gaseous AsH2(SMe), name: (methanethiolato)arsine / ωB97M-V without VV10//ωB97X-D3(BJ) / dipole moment μ 1.61 D
hafnium zirconate (Pc), Hᵢ, ordered alloy, lowest-energy configuration for each charge state / DFT (r2SCAN) (remark: not checked against measurements) / minimum principal component of the elastic dipole tensor, charge state +1, Fermi level at the valence band maximum (positive for expansion) -1.9 eV / elastic dipole P_mid (intermediate eigenvalue, positive for outward expansion of the crystal), charge +1, EF = VBM 3.1 eV / largest principal elastic dipole component, q = +1, Fermi level referenced to and set at the VBM (positive sign for lattice dilation) 5.4 eV
inner-sphere complexation of [SnF₂(H₂O)₄]²⁺ with F⁻ in water to give [SnF₃(H₂O)₃]⁺ and H₂O / ωB97M-V/SMD//B3LYP-D4 with no outer waters (remark: this method missed its lab check; the method's mean absolute error on like measurements is 8.1 log units) / binding constant expressed as log10 K at 25 °C 27.8 / standard reaction Gibbs energy at 25 °C -159.0 kJ mol⁻¹
N,N'-dimethylacetamidinate (Me-amd) dissociation Al(Me-amd)(C₂H₅)* → Al(C₂H₅)* + Me-amd* on Al/Sc-terminated Al₃Sc(111), Me-amd: N,N'-dimethylacetamidinate / rev-vdW-DF2 (remark: DFT didn't follow the whole path) / d(Al–N) at the transition state for the bond being cleaved 1.99 Å / abs(ν_imag) at the TS, rigid slab 119 cm-1 / net charge on the adsorbate at the saddle point (Bader partitioning) -0.61 e / ZPE(TS) − ZPE(reactant state) 0.00 eV
I-doped Pd(100) (one substitutional dopant, site 3.9 Å below the surface) / rev-vdW-DF2 / Δz of I from the topmost clean-surface atoms (positive outward) -3.77 Å / off-site relaxation distance of iodine 0.11 Å / minimum I–Pd interatomic distance 2.80 Å / Bader charge of the iodine atom 0.39 e / greatest distance moved by a host atom 0.13 Å
Mo at the coincidence interface of Ru(0001) with N-terminated TiN(111), one solute atom per 1.01 nm², matched at 16:13 surface cells, rotated by 13.9°, TiN strained by 0.3% and 0.3% / DFT-PBEsol (remark: the same calculation in r2SCAN missed its lab check; an idealized interface, with no sites tried inside the TiN) / Rice-Wang change in work of separation per solute atom, solute on the TiN fracture surface (negative if embrittling) 0.06 eV
wurtzite zinc(II) oxide (P6₃mc), Rh_{Zn}, total magnetic moment 2 μB for q = +1 and 3 μB for q = 0 / DFT (r2SCAN) (remark: one vibration describes it poorly; such values missed their lab check) / ħΩ (charge +1, +1/0 configuration coordinate) 36 meV / ħΩ (charge 0, +1/0 configuration coordinate) 38 meV
Au_Cu in a-Cu₅₀Ta₅₀, mean value over the sites sampled / PBEsol on r²SCAN geometries (remark: not checked against measurements; a learned potential made the glass; only 2 sites gave a value) / substitutional energy with respect to bulk gold and bulk copper -0.07 eV
diamond (carbon), Ti_{C} / DFT (r2SCAN) / nearest-neighbour Ti–C distance, charge state +1 1.80 Å / Δr(Ti) from the lattice site, q = +1 0.47 Å / nearest-neighbour Ti–C distance, charge state 0 1.78 Å / Δr(Ti) from the lattice site, q = 0 0.49 Å
gaseous Ti(nPr)Cl3 / PBE0-D3(BJ) / μ 2.18 D / highest occupied molecular orbital eigenvalue, ε_HOMO -8.23 eV / calculated energy difference between the LUMO and the HOMO 5.29 eV / ZPE 253.5 kJ mol⁻¹ / absolute entropy at 298 K (standard state) 437 J/(mol K) / harmonic wavenumber of the strongest infrared band 503 cm-1
gas-phase dissociation Si(OH)2(OMe)2 → Si(OH)2(OMe) + OCH3 / PBE0-D3(BJ)//ωB97X-D3(BJ) (remark: not checked against measurements) / 0 K bond dissociation energy 5.00 eV
quartz (silicon dioxide) (P3₂21), (Hᵢ–Hᵢ) defect complex, charge -1, spin 1/2, about C2 symmetry, nucleus: O with 2 Si at 1.58 to 1.73 Å, 2.23 Å from the atom with the most spin, mean of 2 alike / r²SCAN on HSE06 geometries (remark: this charge is never the stable one; in a test radical the isotropic part was over 25% off the all-electron value) / Fermi contact hyperfine coupling a_iso of ¹⁷O 0.82 MHz / b(¹⁷O) in A∥ = a + 2b -5.57 MHz
single Cu atom adsorbed on monolayer 1T-PtSe₂, adsorption only, no surface reaction / HSE06+D3(BJ)//r²SCAN+rVV10 (remark: the same calculation in r2SCAN+rVV10 missed its lab check) / adatom binding energy Eb, free-atom reference (positive = bound) 1.76 eV
gas-phase dissociation Y(iPr-fmd) → Y + iPr-fmd, iPr-fmd: N,N'-diisopropylformamidinato / B2GP-PLYP-D3(BJ)//ωB97X-D3(BJ) (remark: not checked against measurements; an atom's spin-orbit lowering may be too small) / 0 K bond dissociation energy 4.84 eV
the gas-phase silylation Cu(iPr-amd) + Si2H6 → Cu(SiH3) + SiH3N(C(CH3)(NCH(CH3)2))(CH(CH3)2), iPr-amd: N,N'-diisopropylacetamidinate / transition-state theory with Eckart tunneling on PW6B95-D3(BJ)//ωB97X-D3(BJ) (remark: not checked against measurements; overstated, as the saddle lies below the reactants) / base-10 logarithm of the limiting high-pressure rate constant k∞ in cm³ molecule⁻¹ s⁻¹ at 100 °C -10.0 / base-10 logarithm of the limiting high-pressure rate constant k∞ in cm³ molecule⁻¹ s⁻¹ at 200 °C -11.0 / base-10 logarithm of the limiting high-pressure rate constant k∞ in cm³ molecule⁻¹ s⁻¹ at 300 °C -11.8 / base-10 logarithm of the limiting high-pressure rate constant k∞ in cm³ molecule⁻¹ s⁻¹ at 400 °C -12.3
4H-SiC (P63mc), N on C's site next to a vacancy of Si, 4H polytype, charge -2, spin 1/2, on the hexagonal site of C and the quasi-cubic site of Si, about C1 symmetry, nucleus: Si with 4 C at 1.83 to 1.90 Å, 1.83 Å from the atom with the most spin, the lower in isotropic coupling's size of 2 such / r²SCAN on HSE06 geometries (remark: the isotropic part lacks core polarization) / Fermi-contact hyperfine coupling a for silicon-29 30.8 MHz / ²⁹Si anisotropic hyperfine parameter b (with A∥ = a + 2b) 0.82 MHz
the gas-phase reaction CHCCCH → CHCCC + H / CCSD(T)//PBE0-D3(BJ) (remark: a large T1 diagnostic; the program warned about an electronic state) / ΔH_rxn at 298 K 555.7 kJ mol⁻¹
InCu₂La₂ (P4/mbm), crystal structure from r2SCAN / HSE06 + Boltzmann transport with a constant mean free path (remark: not checked against measurements) / Δρ⊥/ρ0 (orbital, averaged over three axes, Bλ = 100 T·nm) 3.1 % / Δρ⊥/ρ0 (orbital, averaged over three axes, Bλ = 1000 T·nm) 57 % / longitudinal orbital MR (three-axis average, field × mean free path = 100 T nm) 1.2 % / longitudinal orbital MR (three-axis average, field × mean free path = 1000 T nm) 24 %
reaction Cu(acac)* → Cu(CH3C(O)CHC(CH2)O)* + H* on Cu(111), acac: acetylacetonate / RPBE//rev-vdW-DF2 (remark: this method puts whole depositions too far uphill) / reaction energy with each species adsorbed separately 1.35 eV
bare W(110), reaction HfCl4 → HfCl3* + Cl* at a full inhibitor layer of butyl(dimethylamino)dimethylsilane (bound by SiMe2(nBu)(NMe2) → SiC8H20N* + ½ H2; 2.0 per nm²), 1.48 nm² cell / optB88-vdW//r²SCAN+rVV10 (remark: not checked against measurements; the inhibitors move aside, over an unknown barrier) / ΔE_rxn (separated reactants → adsorbed products) -1.40 eV
Si2N2O (Cmc21), C on N's site, charge -1, C1 symmetry / HSE06 at r²SCAN's lattice / mean separation of the defect's carbon atom from 3 neighbouring silicon atoms 1.738 Å
amorphous InGaZnO₄ (a-InGaZnO₄), O atom (bonded to 2 In and 1 Ga; 2.85 Å from the defect) at an O vacancy holding one H (charge +1; as H on metal; the missing O was bonded to 1 In and 3 Ga; nearest metals Ga at 2.0 Å, Ga at 2.3 Å, Ga at 2.4 Å, In at 2.5 Å and Ga at 3.7 Å) / HSE06 on r²SCAN geometries (remark: such values missed their lab check; a learned potential made the glass) / ¹⁷O quadrupole coupling constant (C_Q) 5.81 MHz
bare monoclinic HfO₂(001) substrate, ordered monolayer of the phosphonic acid C10H6F17O3P (R-PO(OH)2 → RPO3H* + H*, R = 1H,1H,2H,2H-perfluorodecyl, H* on a surface anion), 3.79 molecules/nm², 1 per cell / optB88-vdW on rev-vdW-DF2 geometries (remark: this kind of calculation missed its lab check; such changes were mostly too negative; includes a rearrangement of the surface) / ΔΦ (vacuum level shift, no band bending) 0.12 eV
2H-MoS2 (P63/mmc), Co on Mo's site / r²SCAN+rVV10 with HSE06 band edges (remark: less sure for a partly filled d or f shell; a charge may not be stable; this method missed its lab check) / charge-state transition level (+/0) referenced to the VBM 0.06 eV / charge-state transition level (+/0) under the CBM 1.42 eV
reactant complex of the gas-phase reaction Al(CH3CH(CH3)O)(CH3)2 + Si(OOH)(OSiH3)3 → Al(OOSi(OSiH3)3)(CH3)2 + CH3CH(CH3)OH, singlet; second reactant: a molecular model of a hydroperoxide; surface modeled: silica / ωB97M-V//ωB97X-D3(BJ) (remark: not checked against measurements) / relative enthalpy ΔH at 298 K (isolated reactants taken as zero) -111.4 kJ mol⁻¹
the reaction Rh(cod)(Cp)* + O* → Rh(cyclo[CH2CH2CHCHCH2CHCHCH])(Cp)* + OH* on Rh(111) precovered with 5.1 O per nm², 1.57 nm² cell, cod: 1,5-cyclooctadiene / RPBE//rev-vdW-DF2 / activation energy relative to the separately adsorbed reactants 1.32 eV
an isolated pair of neutral O and Ti atoms, lowest electronic state found, classical scattering by the repulsive part of the potential, by centre-of-mass energy / scalar-relativistic MP2 (remark: not checked against measurements) / transport cross section at 100 eV 1.98 Å² / transport cross section at 300 eV 1.19 Å² / transport cross section at 1000 eV 0.572 Å² / transport cross section at 3000 eV 0.233 Å²
reaction SiCl* → Cl* + Si* on Sc/Si-terminated ScSi(010) (axes c < a < b) / harmonic transition-state theory on RPBE//rev-vdW-DF2 (remark: a bond is so stretched that an adsorbate may be little more than its pieces) / log10(k1/s⁻¹), forward step, T = 200 °C 12.6 / log10(k1/s⁻¹), forward step, T = 300 °C 12.5 / log10(k1/s⁻¹), forward step, T = 400 °C 12.5
clean α-Al₂O₃(0001) surface, C atom (bonded to 3 H and C) of intact adsorbed EtCOOH, adsorption density 0.73 nm⁻² / PBEsol ΔSCF on r²SCAN+rVV10 geometries (remark: at best metastable, as a reacted form is lower) / C 1s XPS binding energy referred to the vacuum level of the surface before adsorption and calibrated to a single measured peak 290.78 eV
polar Pca2₁ Hf₀.₅Zr₀.₅O₂ containing Mg on 3.12% of cation sites together with compensating O-site vacancies on 1.56% of O sites, one Zr₁₆Hf₁₅MgO₆₃ quasi-random supercell as a single-domain (001) film, equibiaxial strain of +3%, Voigt axes set with 1 on the long axis and 3 on the polarization vector counted from the fluorite structure / DFT-PBEsol (remark: not checked against measurements) / elastic stiffness constant C44 71 GPa / elastic stiffness constant C55 44 GPa / elastic stiffness constant C66 80 GPa
Y-doped m-Hf₀.₅Zr₀.₅O₂ (P21/c), 6.25 cat% Y, with 1.56% compensating O vacancies, zero pressure, one Hf₁₅Zr₁₅Y₂O₆₃ SQS / r²SCAN+rVV10 (remark: not checked against measurements) / calculated band gap (counting any defect levels) 4.12 eV
m-zirconium oxide, F_{O}, orientation average for 1×10²⁰ defects per cm³ of charge +1 on 3-coordinated O sites, excluding phonon scattering by free carriers / PBEsol (partly with r²SCAN force constants) + T-matrix and Boltzmann transport (remark: the same calculation in r2SCAN missed its lab check on dopants that give free carriers; the defect's scattering is probably a little low; the host's anharmonic force constants fit less well than usual) / LTC at 300 K with the defect modelled solely by changes in interatomic force constants 10.4 W/(m K)